Simulation summary

Calculations on the gas-phase dissociation CoCp(CO)(py) → Co(CO)(py) + Cp (py: pyridine) with B2GP-PLYP-D3(BJ)//ωB97X-D3(BJ) (remark: not checked against measurements; a ground state's spin is unsure; spin-contaminated; an electronic state is unsure) yield a bond dissociation energy at 0 K of 2.77 eV.
With CCSD(T)//ωB97X-D3(BJ), we obtain for the gas-phase dissociation SiF3(OtBu) → SiF3 + OtBu (remark: not checked against measurements) a bond dissociation energy at 0 K of 5.61 eV.